Crystal, Symmetry, Method, Remark, Mixing enthalpy with respect to Pnma PbO2 and Pnma SnO2 [meV atom⁻¹]
SnPb3O8, "Pm, monoclinic", OFR2, doubtful: it includes the strain energy of another functional's geometry, 9.838